{"compound": "hydroxylated m-HfO2(001) with 7.6 bridging OH/nm²", "system": "band of the antisymmetric Hf-O stretch of O bonded to three Hf (mixed with the symmetric Hf-O stretch of OH bonded to two Hf; the 3rd highest in wavenumber of 3 such; one mode per cell) at the reacting site after the step O-H* + HfCl4 → O-HfCl3* + HCl, 1.1 nm² surface cell", "method": "rev-vdW-DF2", "remark": "the product may have lower forms", "average length of the stretching bonds [Å]": 2.100}
{"compound": "amorphous In-Ga-Zn oxide (In:Ga:Zn = 2:3:1)", "system": "O atom (of a hydroxyl; neighbours In at 2.09 Å (which has 6 O), Ga at 2.15 Å (5 O), In at 2.29 Å (6 O); H at 0.978 Å; 0.98 Å from the defect) at interstitial H (charge +1; as a hydroxyl; nearest metals Ga at 2.5 Å, In at 2.6 Å, Ga at 2.7 Å, In at 2.9 Å and Ga at 2.9 Å), 1 eV broadening, energy scale calibrated to ZnO's measured peak", "method": "r2SCAN with a full core hole", "remark": "not checked against measurements; a learned potential made the glass", "O K-edge XAS peak cross-section (1st of 2 peaks) [Mb]": 1.08, "maximum cross-section σ_max of O K-edge absorption peak 2 of 2 [Mb]": 1.12}
{"compound": "layered hexagonal AlN alloyed with Be and Ti (25% and 25% of the cation sublattice, respectively), flat layers imposed", "system": "fully relaxed, single Al24Be12Ti12N48 SQS", "method": "DFT-LDA", "remark": "not checked against measurements", "a [Å]": 3.227, "lattice parameter c [Å]": 4.171}
{"compound": "Si0.5Ge0.5(100)-(2×1), with one Cl on each dimer atom", "system": "F atom (in FN; bonded to N) of reacted NF3 (split into FN (on Ge and Si), F (on Si) and F (on Ge)), coverage 0.82 per nm²", "method": "r2SCAN ΔSCF on r2SCAN+rVV10 geometries", "remark": "not checked against measurements; one random arrangement of the alloy; other products may be lower; less sure, as electrons probably drifted into a level that the hole pulls down", "F 1s binding energy shift relative to F bonded to N in gas-phase NF3 [eV]": -3.84, "final-state term of ΔBE(F 1s) vs. gas-phase NF3 (reference F bonded to N) [eV]": -3.43}